DFT results

formula	case	functional	remark	adsorption energy before reaction (negative if bound) [eV]	reaction energy (from the separated reactants to the separated products) [eV]	reaction energy (from the separated reactants to the adsorbed products, before desorption) [eV]	desorption energy of the gaseous product [eV]
H-terminated Si(111) with one H per top-layer Si atom	etch step (*Si)SiH2Cl + HF(g) → *SiH + SiH2ClF(g) (HF breaking the last Si-Si back bond), 1.15 nm² supercell	RPBE//r2SCAN+rVV10	not checked against measurements	-0.06	-1.25	-1.11	-0.14